Simulation summary

sodium copper titanium telluride (NaCu2Ti2Te4) (#160) | DFT-r2SCAN | magnetic moment 0.33 μB per atom
cesium potassium silver chloride (Cs2KAgCl6) (#225) | r²SCAN+rVV10 | magnetic moment 0.00 μB per atom
TiBr3 (R-3) | r²SCAN+rVV10 | magnetic moment 0.00 μB per atom
Cs2HgThI6 (Fm-3m) | HSEsol | magnetic moment 0.00 μB per atom